Calculated properties

1. rock salt PbSe in Fm-3m, H_i center: DD-RSH-CAM (remark: a charge may not be stable; a further charge may be stable; this method missed its lab check) most positive stable charge state 1 e, minimum stable charge state -1 e
2. ordered Mg0.25Zn0.75Se in P-43m, Cr_Mg center, alloy with ordered site occupancies: r²SCAN with HSE06 band edges (remark: a charge may not be stable; this method missed its lab check) most positive stable charge state 2 e
3. ScAl7N8 in Cm, interstitial Li, an ordered alloy: DD-RSH-CAM (remark: a lower state may be missing; the carriers may be the host's own; a further charge may be stable; this method missed its lab check) most positive stable charge state 1 e, minimum stable charge state 0.00 e
4. ordered Ga0.75Al0.25P in P-43m, F_P center, alloy with ordered site occupancies: r²SCAN with HSE06 band edges (remark: a further charge may be stable) most positive stable charge state 2 e
5. Zn4SeS3 in P-43m, interstitial Mo, an ordered alloy: r²SCAN with HSE06 band edges (remark: a lower state may be missing) most positive stable charge state 3 e, minimum stable charge state -1 e
6. ordered Hf0.5Zr0.5O2 in Cmmm, Ce_Zr center: r²SCAN with HSE06 band edges (remark: a further charge may be stable; not checked against measurements) most positive stable charge state 0.00 e, minimum stable charge state -1 e
7. 2H-MoSe2, Bi_Mo center: r²SCAN+rVV10 with HSE06 band edges (remark: a charge may not be stable; this method missed its lab check) most positive stable charge state 1 e, minimum stable charge state -2 e
8. tetragonal BaTiO3 in P4mm, interstitial Mn: DD-RSH-CAM (remark: the perfect host is probably unstable at 0 K; a lower state may be missing; a further charge may be stable; this method missed its lab check) most positive stable charge state 3 e, minimum stable charge state 0.00 e
9. t-ZrO2, Mg_Zr center: DD-RSH-CAM (remark: a further charge may be stable) most positive stable charge state 0.00 e
10. Al8SbAs7 in F-43m, Si on As's site, an ordered alloy, on the 4b site with 4 Al neighbours at a mean 2.48 Å: r²SCAN with HSE06 band edges (remark: this method missed its lab check) most positive stable charge state 0.00 e, minimum stable charge state -1 e
11. Ge4SeS3 in P-1, Gd on Ge's site, an ordered alloy, on the 2i site with 3 S neighbours at a mean 2.44 Å: DD-RSH-CAM (remark: a further charge may be stable; this method missed its lab check) most positive stable charge state 1 e, minimum stable charge state 0.00 e
12. ordered In0.25Al0.75P in P-43m, Be_In center, alloy with ordered site occupancies: r²SCAN with HSE06 band edges (remark: this method missed its lab check) most positive stable charge state 0.00 e, minimum stable charge state -1 e